Calculated properties

compound & space group & system & theory & remark & result \\
\hline
AuTaO3 & R-3c & at the lattice parameters of AgTaO3 & HSE & - & calculated smallest direct gap 2.594 eV \\
TiRu3C & Pm-3m & - & optB86b-vdW & without LO-TO splitting & top optical phonon 592 cm⁻¹ \\
spinel CdIn2O4 & Fd-3m & +0.5% uniaxial strain along [001] & GGA-PBEsol & without LO-TO splitting & top optical phonon 580 cm⁻¹ \\
HfW2C3 & P-3m1 & - & GGA-PBEsol & without LO-TO splitting & top optical phonon 669 cm⁻¹ \\
B3N2P & I-4m2 & - & GGA-PBEsol & - & mean electron mass 0.41 electron masses \\
Zr2Bi & I4/mmm & at the lattice parameters of Ti2Bi & PET-MAD-S 1.6 (machine-learned potential) & - & lowest optical phonon at the zone centre (negative if imaginary) 61.01 cm⁻¹ \\
CaAlAsO & P63mc & - & SevenNet-0 (machine-learned potential) & without LO-TO splitting & top optical phonon 696 cm⁻¹ \\
Ni2CuIn4 & I4/mmm & - & GGA-PBEsol & - & lowest optical phonon at the zone centre (negative if imaginary) 26.58 cm⁻¹; resistivity from phonons at 300 K (in the basal plane) 11.26 μΩ cm; resistivity from phonons at 300 K (along c) 12.90 μΩ cm; electron-phonon coupling constant λ 0.386; electrons' mean free path at 300 K 9.767 nm \\
Ir2RhCu & Pmm2 & at the lattice parameters of Ir2RhPt & DFT-LDA & - & density of states within about 0.2 eV of the Fermi level 1.139 states/eV per atom; mean Fermi velocity 3.182 10⁵ m/s \\
HfZrZnIn & I4/mmm & - & DFT-LDA & doubtful: it includes the strain energy of another functional's geometry & energy of formation -0.28 eV per atom \\
RhAgCu2 & Pmm2 & - & r²SCAN+SOC & - & volume 13.7 Å³ per atom \\
Rh2PdAl3 & P4/mmm & - & r²SCAN & doubtful & resistivity times mean free path, ρλ (in the basal plane) 17.32 10⁻¹⁶ Ω m² \\
Bi4O4TeS & Cmmm & - & r²SCAN & doubtful: the cell and its end members may not have kept one structure & energy of mixing from Bi2O2Te and Bi2O2S in the I4/mmm structure 20.54 meV/atom \\
In7AsSb6 & R3m & - & GGA-PBEsol & - & bulk modulus 44 GPa \\
ZrNb3C4 & I4/mmm & - & r²SCAN & - & density of states within about 0.2 eV of the Fermi level 0.323 states/eV per atom \\
Au2AgPd3In2 & C222 & - & r²SCAN & - & elastic Debye temperature 199.7 K \\
K2TlVSe4 & I-42m & at 1 gigapascals & r²SCAN+D3(BJ) & - & mean electronic relative permittivity 6.138; long-wavelength refractive index (mean over directions) 2.478 \\
Fr2Ag5AuS4 & C2/m & - & GGA-PBEsol & - & static permittivity 7.6 \\
Zn2GeSiP4 & I-42m & - & r²SCAN & without LO-TO splitting & top optical phonon 487 cm⁻¹ \\
MgBeZn2S4 & R3m & - & HSE & - & lowest optical phonon at the zone centre (negative if imaginary) 58.86 cm⁻¹ \\
Co5As & Cmmm & - & rev-vdW-DF2 & - & density of states within about 0.2 eV of the Fermi level 1.051 states/eV per atom; spin polarisation near the Fermi level -32.18 %; largest spin moment on one atom 1.365 μB \\
AlGa4As5 & R3m & - & PET-OMat-S (machine-learned potential) & - & lowest optical phonon at the zone centre (negative if imaginary) 42.71 cm⁻¹ \\
PtCd2 & Cmcm & at the lattice parameters of PtAg2 & HSE & - & density of states within about 0.2 eV of the Fermi level 0.257 states/eV per atom \\
Rb2MnI5Br & I4mm & - & r²SCAN & - & volume 39.1 Å³ per atom \\